Simulation summary

compound	method	r(As-O), leaving ligand, reactant geometry [Å]	total WMBO to the leaving ligand	relaxed force constant of the bond that breaks [N/m]	net Bader charge on the leaving group in the reactant [e]	vertical bond dissociation energy, electronic energy only [kJ/mol]
gas-phase reaction As(OSiMe3)3 → As(OSiMe3)2 + OSiMe3	PBE0-D3(BJ)	1.775	0.78	323	-0.63	399